DFT results

- polar orthorhombic (Pca21) HfO2 with Sr on 3.12% of the cation sites and compensating vacancies on 1.56% of the O sites, (111) film at +3% biaxial strain, one quasi-random Hf31SrO63 cell: r2SCAN+rVV10 (remark: not checked against measurements) mean static k value at fixed strain 25.8, clamped out-of-plane dielectric constant of the film (static) 23.5, orientationally averaged ε_∞ 4.65, static dielectric constant along the long a axis at fixed strain 21.2, clamped static relative permittivity along b 27.1, ε_33^S (static, polar axis c) 29.0